First-principles data

- a-InGaZnO4 obtained at a quenching rate of 3 K ps⁻¹, O atom (bonded to 1 In, 1 Ga and 1 Zn; to 1 In, 1 Ga and 2 Zn without the defect; 2.52 Å from the defect) at an O vacancy (charge +2; the missing O was bonded to 1 In, 1 Ga and 2 Zn; nearest metals Ga at 1.9 Å, In at 2.1 Å, Zn at 2.5 Å, Zn at 2.5 Å and In at 3.7 Å): LAK on r²SCAN geometries (remark: such values missed their lab check; a learned potential made the glass) quadrupole coupling C_Q of ¹⁷O 2.81 MHz
- amorphous oxide with a metal composition of In:Ga:Zn = 1:3:2, O atom (neighbours Ga at 1.83 Å (which has 4 O), Ga at 1.87 Å (4 O), Zn at 1.97 Å (4 O); 2.55 Å from the defect) at an O vacancy holding one H (charge +1; as H on metal; the missing O was bonded to 3 Ga and 1 Zn; nearest metals Ga at 1.8 Å, Ga at 2.2 Å, Ga at 2.3 Å, Zn at 2.3 Å and Ga at 2.9 Å): LAK on r²SCAN geometries (remark: such values missed their lab check; a learned potential made the glass) quadrupole coupling C_Q of ¹⁷O 4.87 MHz, field-gradient asymmetry η 0.27